Computed values

DFT (r2SCAN) gives hexagonal ordered V2In0.5Ga0.5C (P-6m2, no. 187) an average volume per atom of 12.5 Å3/atom. DFT (LDA) gives tetragonal AlPtCoIr(110) surface (P4mm, no. 99) (5.9 Å thin film) (remark: doubtful: it includes the strain energy of another functional's geometry) an E_surf of 2.75 J/m2. DFT-PBEsol predicts that W2Nb2V3CrC6 (Pm) has a near-Fermi-level density of states (DOS, window half-width ≈ 0.4 eV) of 0.509 states/eV per atom and an alloy formation enthalpy from the R3m parent compounds WNbV2C3 and WNbCr2C3 of -28.18 meV atom⁻¹. EAM (force field) gives orthorhombic ordered Mo0.5W0.5PdPt (Pmm2, no. 25) a highest Γ-point phonon frequency of the simulation cell of 188.8 cm^-1 and an alloy formation enthalpy from the Pmmn parent compounds MoWPt4 and MoWPd4 of 11.62 meV atom⁻¹. r2SCAN+rVV10 predicts that a neutral Cu vacancy in monoclinic CuI2O6 (P2_1/m, no. 11) (supercell size: 36 atoms) has a total magnetic moment per cell of 1 μ_B and a largest atomic spin magnetic moment of 0.783 μ_B. OFR2 predicts that Y3Pt2AuZn3 (P-62m) (remark: doubtful: it includes the strain energy of another functional's geometry) has an E_form of -0.90 eV/atom. hybrid DFT (HSE06) gives Se substituting for O in Y3InO (P63/mmc) (1 in 6) a ΔE_sub of 3.95 eV. DFT (r2SCAN) predicts that a neutral As interstitial in Ga4PAs3 (Pm) (32-atom cell, from the pure elements) (remark: doubtful: it includes the strain energy of another functional's geometry) has an E_f of 4.65 eV. PBEsol+SOC gives a neutral Mn vacancy in rhombohedral MnMgC2O6 (R-3, no. 148) (supercell size: 40 atoms) a total magnetic moment per cell of 13 μ_B, a largest atomic spin magnetic moment of 4.359 μ_B and a maximum absolute site-resolved orbital moment m_orb of 0.014 μ_B. PET-OMat-S (machine-learned potential) gives orthorhombic ordered W0.75Mo0.25N (Pmn2_1, no. 31) a bulk modulus K of 357 GPa. DFT (LDA) predicts that a thin (100)-oriented layer of In5Nb2 (thickness ≈ 10 Å, Ga substituted for the outermost In) has a work function φ of 4.46 eV. HSE06+D3(BJ) predicts that monoclinic Zr5P2Se4 (C2/m, no. 12) has a near-Fermi-level density of states (DOS, window half-width ≈ 0.4 eV) of 0.273 states/eV per atom. hybrid DFT (HSE06) gives Co substituting for Ca in scheelite-type CaMoO4 (I41/a) (10% Co) a lattice parameter along the a axis of 5.229 Å, a c lattice constant of 11.37 Å, a mean dopant–neighbour distance over the 8 closest atoms of 2.420 Å and a relative change in volume per atom of -1.199 %. EV93 predicts that monoclinic InCdAgS3(010) surface (Cm, no. 8) (8.1 Å thin film) has an electron affinity (EA) of 3.76 eV. MS-PBEl predicts that cubic ordered Nb3Se0.5S0.5 (Pm-3, no. 200) has a near-Fermi-level density of states (DOS, window half-width ≈ 0.4 eV) of 0.540 states/eV per atom. DFT (r2SCAN) gives a neutral S interstitial in Zn6S5Se (Pm) (24-atom cell, from the pure elements) an E_f of 2.60 eV. hybrid DFT (HSE06) predicts that a neutral P vacancy (next to 3 Al and 1 Ga) in In2GaAl3P6 (Pm) (24-atom cell, from the pure elements) (remark: doubtful: it includes the strain energy of another functional's geometry) has an E_f of 4.36 eV. hybrid DFT (HSE06) gives Ga2Al2NP3 (Cm) an E_form of -0.59 eV/atom. HISS gives an ultrathin sheet of Nb2Se3 a near-Fermi-level density of states (DOS, window half-width ≈ 0.4 eV) of 0.283 states/eV per atom. PET-OMat-S (machine-learned potential) predicts that orthorhombic La3As2S (Immm, no. 71) has an E_form of -1.80 eV/atom. HSE12s predicts that tetragonal AlPt4Sr2Ge3 (P-4m2, no. 115) has a near-Fermi-level density of states (DOS, window half-width ≈ 0.4 eV) of 0.442 states/eV per atom. LDA+SOC predicts that U2Ru2Sn (P4/mbm) has a near-Fermi-level density of states (DOS, window half-width ≈ 0.4 eV) of 1.836 states/eV per atom. DFT (LDA) gives monoclinic ordered NaCl0.8Br0.2(110) surface (C2/m, no. 12) (11.4 Å thin film) an electron affinity (EA) of 2.50 eV. HISS gives tetragonal Sn6Pd4La(001) surface (I-42m, no. 121) (15.0 Å thin film) (remark: doubtful: it includes the strain energy of another functional's geometry) an E_surf of 0.59 J/m2. vdW-DF2 gives Ba-site Ta in EuGe2-type barium disilicide (1 out of 9) a ΔE_sub of 3.00 eV. vdW-DF predicts that a neutral Te-on-V antisite in VPt2S4Te2 (P-1) (36-atom cell, from the pure elements) (remark: doubtful: it includes the strain energy of another functional's geometry) has an E_f of 3.34 eV. DFT-PBEsol gives trigonal Pd7Pt2 (P-31m, no. 162) a near-Fermi-level density of states (DOS, window half-width ≈ 0.4 eV) of 1.666 states/eV per atom. DFT (r2SCAN) predicts that orthorhombic ZrGd2O5(001) surface (Cmcm, no. 63) (16.3 Å thin film) has an electron affinity (EA) of 0.96 eV. DFT (LDA) predicts that monoclinic NbCa2N3 (C2/c, no. 15) (remark: doubtful: it includes the strain energy of another functional's geometry) has an E_form of -1.75 eV/atom. DFT-PBEsol predicts that Ge-site In in tetragonal TiNa2GeO5 (P4/nmm, no. 129) (1 out of 4) has a ΔE_sub of 3.53 eV. r2SCAN+D3(BJ) gives tetragonal BeGeSb2(110) surface (I-42d, no. 122) (8.2 Å thin film) an E_surf of 0.91 J/m2. vdW-DF-C09 predicts that Hf3ZnO (Cmcm) has a calculated electronic band gap of 0.00 eV.